Calculations on HgPb2SnS4 in No. 12 with GGA-PBEsol yield a mean distance from the Hg site to its 6 nearest neighbours of 2.800 Å. With r²SCAN, we obtain for ordered HgS0.4Se0.4Te0.2 in No. 12 (lattice fixed to that of Pb5S2Se2Te) a mean distance from the Hg site to its 6 nearest neighbours of 3.098 Å. Calculations on ordered SnHgSe0.5Te1.5 in No. 12 with GGA-PBEsol yield a mean distance from the Hg site to its 6 nearest neighbours of 3.023 Å. Calculations on SnPbHg6Se6Te2 in Pm with GGA-PBEsol yield a mean distance from the Hg site to its 6 nearest neighbours of 2.900 Å. With r²SCAN, we obtain for ordered HgS0.25Se0.75 in No. 12 a mean distance from the Hg site to its 6 nearest neighbours of 2.850 Å. Calculations on ordered HgS0.4Se0.2Te0.4 in No. 12 with r²SCAN yield a mean distance from the Hg site to its 6 nearest neighbours of 2.921 Å.